Computed values

| Crystal | Space group | System | Functional | Result |
|---|---|---|---|---|
| trigonal Ga6In7Cu14TlO28 | P-3 | temperature: 300, carriers: electrons, doping: 19 | r2SCAN | ratio of the best axis's peak power factor with electrons at 300 K by AMSET to the worst axis's at that doping 1.1; peak figure of merit with electrons at 300 K for an assumed lattice 0.13; electrons' deformation potential 6.8 eV; electronic permittivity, as AMSET was given it 5.3; static permittivity, as AMSET was given it 9.7 |
| cubic Ni2Y2O7 | Fd-3m | temperature: 300, carriers: electrons, doping: 19 | r2SCAN+U | ratio of the best axis's peak power factor with electrons at 300 K by AMSET to the worst axis's at that doping 1.0; peak figure of merit with electrons at 300 K for an assumed lattice 0.57; electrons' deformation potential 1.7 eV; electronic permittivity, as AMSET was given it 10.5; static permittivity, as AMSET was given it 19.3 |
| rhombohedral GaGeSe | R-3m | temperature: 300, carriers: electrons, doping: 19 | r2SCAN | ratio of the best axis's peak power factor with electrons at 300 K by AMSET to the worst axis's at that doping 1.0; peak figure of merit with electrons at 300 K for an assumed lattice 0.22; electrons' deformation potential 5.1 eV; electronic permittivity, as AMSET was given it 8.4; static permittivity, as AMSET was given it 10.4; polar phonon's effective energy 28 meV |